Ir (Fm3̄m), brittle cleavage along a (111) sheet of Zn solutes occupying Ir lattice sites, 3.91 Zn atoms/nm² (1 per 4 primitive surface cells), charge-neutral supercell, cleaved between atomic layers 2.22 Å apart | RPBE on rescaled r²SCAN geometries (remark: the same calculation in r2SCAN missed its lab check) | change in relaxed ideal work of fracture per Zn atom (energy at the new surface minus that in the bulk, negative if embrittling) -0.33 eV | relative shift of the relaxed separation work from the pure-crystal value -4.9 %